Within r2SCAN, K substituting for Sr in BaSr4Ca4 [I4/mmm] (1 in 12) is found to have a ΔE_sub of 0.49 eV.
A (001) film of Pt2NiCu3 (about 11 Å thick (on the ordered crystal's own axes), with Co for the outermost Cu) was studied in PBEsol, where its magnetic moment equals 0.51 μB per atom.
Within r2SCAN, a neutral Hf-on-Pt antisite (Hf_Pt) in HfPtSi2 [#31] (32-atom host supercell) is found to have an average nearest-neighbor outward relaxation at the defect site of 0.083 Å.
The neutral Cl vacancy (V_Cl) in Li3ClI2 [#44] (30-atom host supercell) was studied in PBEsol, where its net magnetic moment of the simulation cell (spin only) equals 1 Bohr magnetons and its highest spin moment of any atom equals 0.072 Bohr magnetons.
Within PBEsol, the (001) facet of inverse perovskite Sr3GeO [#62] (3.5 Å thick film) is found to have a valence band maximum below the vacuum level of 2.57 eV.
Within SOGGA, the (110) surface of AgMnBr3 [C2/m] (11.5 Å film) is found to have a valence band maximum below the vacuum level of 6.19 eV.
The (010) surface of LiFeAl2O6 [C2/m] (12.6 Å film) was studied in PET-OMat-S+D3(BJ) (machine-learned potential) (remark: not the ground state), where its surface energy per unit area equals 1.66 J/m^2.
Within r2SCAN, the (001) facet of NbNi4P2 [#136] (5.3 Å thick film) is found to have an average nearest-neighbour interatomic distance of 2.260 Å, a slab thickness d between the centres of the outermost atoms of 3.681 Å and a minimum atomic pair distance r_min of 2.181 Å.